First-principles data

[HSE06] AlB₂ (aluminum diboride) in P6/mmm, No. 191, ε_[1-100] = -2%, uniaxial: electronic density of states near the Fermi level (within about 0.2 eV) = 0.107 states/eV per atom, strain energy per atom = 5.954 meV/atom, tension-positive uniaxial stress = -11.41 GPa
[PBEsol+D3(BJ)] ZnHg₂Sb₂ in P3m1, No. 156, +1% (0001) biaxial strain, out-of-plane dimension fixed: electronic density of states near the Fermi level (within about 0.2 eV) = 0.436 states/eV per atom
[WC] AuTa in Cmme, No. 67: electronic density of states near the Fermi level (within about 0.2 eV) = 0.704 states/eV per atom, Fermi velocity averaged over the Fermi surface = 4.826 10⁵ m/s
[LDA] Al₅Cr₂V₂ in Immm, No. 71, ε_biax = +2% in the (001) plane (remark: doubtful): electronic density of states near the Fermi level (within about 0.2 eV) = 0.778 states/eV per atom, degree of spin polarisation around EF = -3.85 %, largest atomic spin magnetic moment = 1.627 Bohr magnetons
[r2SCAN] SnInMgSb in P4mm, No. 99, uniaxial strain ∥ [001]: +1.5%, transverse dimensions constant (remark: doubtful): electronic density of states near the Fermi level (within about 0.2 eV) = 0.361 states/eV per atom, Fermi velocity averaged over the Fermi surface = 9.965 10⁵ m/s
[r2SCAN] MoTi₄Si₃ in Cmmm, No. 65, 2 GPa: electronic density of states near the Fermi level (within about 0.2 eV) = 0.816 states/eV per atom
[WC] Zn₂CoMn in I4/mmm, No. 139: electronic density of states near the Fermi level (within about 0.2 eV) = 0.556 states/eV per atom, Fermi velocity averaged over the Fermi surface = 4.194 10⁵ m/s, degree of spin polarisation around EF = -37.73 %, largest atomic spin magnetic moment = 3.164 Bohr magnetons
[HSE06] Ni₂Pd₄Ti₂B in I4/mmm, No. 139: electronic density of states near the Fermi level (within about 0.2 eV) = 0.384 states/eV per atom, degree of spin polarisation around EF = 87.88 %, largest atomic spin magnetic moment = 1.050 Bohr magnetons
[PBEsol+SOC] AlCoRuZr in F-43m, No. 216, in the ZrRuCoGa lattice: electronic density of states near the Fermi level (within about 0.2 eV) = 0.164 states/eV per atom, largest atomic spin magnetic moment = 0.000 Bohr magnetons
[PBEsol] SnTi₃ in Pm-3m, No. 221: electronic density of states near the Fermi level (within about 0.2 eV) = 1.459 states/eV per atom, Fermi velocity averaged over the Fermi surface = 2.012 10⁵ m/s, Hill shear modulus = 37.07 GPa, VRH-averaged elastic modulus E = 101.1 GPa, C11 = 133.1 GPa, C12 = 118.9 GPa
[vdW-DF3-opt1] ZrS in P4/nmm, +1% uniaxial strain along [100]: electronic density of states near the Fermi level (within about 0.2 eV) = 0.679 states/eV per atom, Fermi velocity averaged over the Fermi surface = 4.856 10⁵ m/s, strain energy per atom = 0.411 meV/atom, tension-positive uniaxial stress = 0.839 GPa
[v2-sregTM] Cr3Rh4 in I4/mmm, +3% biaxial strain in the (001) plane: electronic density of states near the Fermi level (within about 0.2 eV) = 1.186 states/eV per atom